DFT results

HfO2 (Pca21), Sc on Hf's site next to a vacancy of O | DFT (r2SCAN) | metastable transition level above valence band (-1/-2): 4.70 eV | metastable transition level above valence band (-2/-3): 4.74 eV
monoclinic ZrO2, V_Zr–Ge_Zr center | DFT (r2SCAN) (remark: the host may rearrange around Ge_Zr–v_Zr(-2)) | metastable transition level above valence band (-1/-2): 1.01 eV | metastable transition level above valence band (-2/-3): 1.41 eV